Computed values

r²SCAN run on Sn3AuCa3Ge2 in No. 189 finished: ΔE_f = -0.6 eV per atom
r²SCAN run on Ir8Fe3 in No. 12 finished: mean Fe Bader volume = 9.2 Å3, mean Ir Bader volume = 15.4 Å3